rhombohedral ordered ScP0.5As0.5 (R-3m), neutral V_P, 28-atom supercell, referenced to the pure elements / PET-OMAD-S (machine-learned potential) / formation energy 3.34 eV
tetragonal AuCu5Ga2 (I4/mmm), neutral Au_Ga, 32-atom supercell, referenced to the pure elements / r2SCAN+SOC (remark: doubtful: it includes the strain energy of another functional's geometry) / formation energy 0.19 eV
cubic Ti2MoCu (Fm-3m), neutral V_Cu, 32-atom supercell, referenced to the pure elements / r2SCAN+D3(BJ) / formation energy 2.31 eV
tetragonal Ni2AuCu (I-4m2), neutral V_Au, 32-atom supercell, referenced to the pure elements / N12 (remark: doubtful: it includes the strain energy of another functional's geometry) / formation energy 2.09 eV
Nb4Ru5Zn (P4/mmm), neutral Zn vacancy, 40-atom cell, from the pure elements / DFT-r2SCAN / formation energy 1.85 eV
monoclinic ordered PbS0.25Se0.25Te0.5 (P2/m), neutral S_Te (site 2 of 2), 32-atom supercell, referenced to the pure elements / PET-OMat-S (machine-learned potential) / formation energy -0.15 eV
tetragonal TaNb14Rh (P4/mmm), neutral Ta_Nb (site 4 of 5), 32-atom supercell, referenced to the pure elements / MACE-MPA-0 (machine-learned potential) / formation energy 0.07 eV
Y2CuZnAs2O2 (P-4m2), neutral Cu-on-Y antisite, 32-atom cell, from the pure elements / DFT-HSE06 (remark: doubtful: it includes the strain energy of another functional's geometry) / formation energy 8.28 eV
ScPd14Zn (P4/mmm), neutral Pd vacancy (site 3 of 5), 32-atom cell, from the pure elements / DFT-r2SCAN / formation energy 1.45 eV
MgPd2Ga (P4/mmm), neutral Mg-on-Pd antisite, 32-atom cell, from the pure elements / PET-MAD-S 1.6 (machine-learned potential) / formation energy 1.22 eV
RbPb2Br5 (I4/mcm), neutral Pb vacancy, 32-atom cell, from the pure elements / DFT-r2SCAN / formation energy 4.16 eV
Sc4InGeC2 (P-6m2), neutral C vacancy, 32-atom cell, from the pure elements / DFT (LDA) (remark: doubtful: it includes the strain energy of another functional's geometry) / formation energy 1.37 eV
rhombohedral Ni3AuSb8 (R-3), neutral Sb_Au, 48-atom supercell, referenced to the pure elements / PET-OMat-S (machine-learned potential) / formation energy 0.70 eV
rhombohedral RuAgF6 (R-3), neutral Ag_i, 32-atom supercell, referenced to the pure elements / AM05 / formation energy 0.57 eV
trigonal ordered InP0.5Sb0.5 (P-3m1), neutral V_Sb (site 1 of 2), 36-atom supercell, referenced to the pure elements / r2SCAN+SOC / formation energy 0.18 eV
trigonal Sr3HfV2O9 (P-3m1), neutral Vac_O (next to 2 V), 30-atom supercell, referenced to the pure elements / DFT-HSE06 (remark: doubtful: it includes the strain energy of another functional's geometry) / formation energy 4.31 eV
Ga3Al5As8 (Pm), neutral Al vacancy (site 3 of 5), 32-atom cell, from the pure elements / DFT (LDA) (remark: doubtful: it includes the strain energy of another functional's geometry) / formation energy 4.07 eV
Cu2ZnSiSe3Te (Cm), neutral Cu-on-Te antisite, 32-atom cell, from the pure elements / DFT-r2SCAN / formation energy 2.76 eV
Ba5RhAu2 (Pbam), neutral Rh vacancy, 32-atom cell, from the pure elements / DFT-r2SCAN / formation energy 1.02 eV
hexagonal ScInAl (P-6m2), neutral V_Al, 36-atom supercell, referenced to the pure elements / DFT-PBEsol (remark: doubtful) / formation energy 0.54 eV
Al5As2Sb3 (Cm), neutral Al vacancy (site 2 of 5), 70-atom cell, from the pure elements / BLYP (remark: doubtful: it includes the strain energy of another functional's geometry) / formation energy 3.24 eV
tetragonal ScPd4CuGa2 (P4/mmm), neutral Pd_Sc, 32-atom supercell, referenced to the pure elements / DFT-r2SCAN / formation energy 1.38 eV
orthorhombic Ga3AsSb2 (Pmm2), neutral V_Sb (site 2 of 3), 24-atom supercell, referenced to the pure elements / DFT (LDA) (remark: doubtful: it includes the strain energy of another functional's geometry) / formation energy 2.86 eV
Zn3SSe2 (Cm), neutral S-on-Se antisite (site 3 of 4), 36-atom cell, from the pure elements / DFT-HSE06 / formation energy -0.16 eV